At the PET-OMat-S+D3(BJ) (machine-learned potential) level, rhombohedral In₂S₂Se (R3̄m) (remark: without LO-TO splitting) shows a highest phonon wavenumber at q = 0 (without LO–TO splitting) of 279 cm⁻¹.